compound & case & method & remark & result \\
\hline
amorphous InGaZnO4 of low density (5.24 g/cm³) & Ga atom (bonded to 4 O; 2.68 Å from the defect) at an O vacancy holding two H (charge 0; as two H on metals; the missing O was bonded to 2 Ga and 1 Zn; nearest metals Zn at 1.7 Å, Ga at 2.0 Å, Ga at 2.7 Å, Zn at 2.8 Å and Zn at 3.5 Å) & LAK on r2SCAN geometries & such values missed their lab check; a learned potential made the glass; includes a lasting rearrangement of the glass; the sign means little, as η is near 1 & quadrupole interaction constant C_Q of the ⁷¹Ga nucleus 29.1 MHz \\
amorphous indium-gallium oxide (1:5 In:Ga) & Ga atom (bonded to 4 O; 2.35 Å from the defect) at an O vacancy holding one H (charge +1; as H on metal; the missing O was bonded to 3 Ga; nearest metals Ga at 2.0 Å, Ga at 2.2 Å, Ga at 2.7 Å, Ga at 3.0 Å and Ga at 3.3 Å) & r2SCAN & such values missed their lab check; a learned potential made the glass; includes a lasting rearrangement of the glass & quadrupole interaction constant C_Q of the ⁷¹Ga nucleus 20.0 MHz; η (EFG) 0.50 \\
amorphous Ga2O3 & Ga atom (bonded to 5 O at 1.85 to 2.23 Å), defect-free, quenched sample 3 & HSE06 on r2SCAN geometries & such values missed their lab check; a learned potential made the glass & quadrupole interaction constant C_Q of the ⁷¹Ga nucleus -17.6 MHz \\
a-InGaZnO (In:Ga:Zn = 1:3:2) & Ga atom (with a share of the trapped electrons; neighbours O at 1.84, 1.85 and 1.89 Å; nearest metal Ga at 2.87 Å; 1.67 Å from the defect) at an O vacancy (charge 0; the missing O was bonded to 2 Ga and 1 Zn; nearest metals Ga at 1.6 Å, Ga at 1.7 Å, Zn at 1.8 Å, Ga at 3.7 Å and Zn at 3.9 Å) & LAK on r2SCAN geometries & such values missed their lab check; a learned potential made the glass & quadrupole interaction constant C_Q of the ⁷¹Ga nucleus -15.4 MHz; η (EFG) 0.49 \\